Calculated properties

Al3As3Ga3PSb2 (space group Cm) by PET-OMAD-S (machine-learned potential) → energy of formation -0.29 eV/atom
Sc6NiGa2 (space group P-62m), neutral Sc vacancy (14-fold site), 27-atom cell by r²SCAN → largest spin moment on one atom 0.378 μB
Co2Mo3RuSi3 (space group P3m1), (11-20) face, 7.9 Å film by SOGGA (remark: doubtful: it includes the strain energy of another functional's geometry) → surface energy 2.51 J/m2
Ni8Sb (space group I4/mmm) by r2SCAN+rVV10 → calculated band gap 0.00 eV